First-principles data

- clean Cu(111) surface, one impact of a neutral 25 eV Ar atom, incident along the normal, on a line that passes 1.39 Å from Cu at the top and 1.43 Å from Cu at the top, slab at 0 K, at the moment of the greatest force on the projectile: r²SCAN+rVV10 on r²SCAN geometries (remark: not checked against measurements; one trajectory, not a mean) potential energy with respect to the substrate at rest and the projectile at infinite separation 13.00 eV
- CH2NC(CH3)NC* + O* → CHNC(CH3)NC* + OH* step on the (111) surface of Ir: r²SCAN+rVV10//rev-vdW-DF2 (remark: the same calculation in rev-vdW-DF2 missed its lab check) Ea relative to separately adsorbed reactants 1.08 eV
- decomposition of adsorbed AlH2(CH2CHCH2) to adsorbed AlH2 and adsorbed CH2CHCH2 on Al/Co-terminated CoAl(110): r²SCAN+rVV10//rev-vdW-DF2 (remark: the same calculation in rev-vdW-DF2 missed its lab check; the slab's lower magnetic state isn't used) activation energy from the adsorbed reactant 0.55 eV, apparent activation barrier, referenced to the gas-phase reactant -3.48 eV
- one Ag atom on free-standing pristine monolayer 1H-WSe2, at 6% biaxial tension: HSE06+rVV10 on r²SCAN+rVV10 geometries (remark: the same calculation in r2SCAN+rVV10 missed its lab check; may not be converged) binding energy at the global-minimum site with respect to the free atom, positive if bound 0.88 eV, energy at the penetration transition state, referenced to the free atom 0.93 eV